{"formula": "V_O in a-InGaZnO4 (cooling rate 270 K/ps)", "case": "168-atom model no. 3, EF = E_CBM, chemical potential from ½O2", "xc": "HSE", "remark": "a learned potential made the glass; not checked against measurements", "E_form (q = +2, most stable site) [eV]": 2.34, "E_form (q = 0, most stable site) [eV]": 2.01}